Formula; Space group; Case; Functional; Remark; Result
titanium monoxide (TiO); No. 131; P = 10 GPa; PBEsol; -; average Fermi velocity 2.149 10⁵ m/s
KSrHfBiO₆; No. 129; -; LAK; doubtful: it includes the strain energy of another functional's geometry; energy relative to the F4̄3m ordering 31.96 meV/atom
ordered Li₄Si₀.₅Ge₀.₅O₄; No. 38; +1.6% uniaxial strain parallel to [010]; PBE+D3(BJ); -; electron effective mass 0.65 m_0
Al₈P₇N; No. 160; -; r2SCAN; -; electron effective mass 0.38 m_0
SrMg₂; No. 194; -; MACE-MPA-0 (machine-learned potential); -; lowest ω_opt(Γ) (< 0 if imaginary) 57.87 cm-1
α-lithia; -; (001) plane strained biaxially by +3.6%; rigid-ion Morse (force field); -; lowest ω_opt(Γ) (< 0 if imaginary) 438.7 cm-1
Li₂Ba₂Mg₂O₅; No. 164; -; PBE; -; electron effective mass 0.68 m_0
Ag₂InSn; No. 187; -; PBEsol; -; DOS near E_F (about ±0.2 eV) 0.398 states/eV per atom
IrMo₂Al; No. 123; -; PBE; doubtful: it includes the strain energy of another functional's geometry; E_form -0.19 eV/atom
zirconium thallium carbide (Zr₂TlC); No. 194; (112̄0) plane strained biaxially by -1.5%; PET-OMAD-S (machine-learned potential); -; "strain energy 6.516 meV/atom; average in-plane normal stress (+ tensile, − compressive) -3.919 GPa"
lanthanum niobate (LaNbO₄); No. 115; -; r2SCAN; -; hole effective mass (harmonic mean over directions) 8.117 m_0
LiAgF₄; No. 14; +3% uniaxial strain parallel to [100]; PBEsol; -; "strain energy 1.992 meV/atom; tension-positive uniaxial stress 1.640 GPa"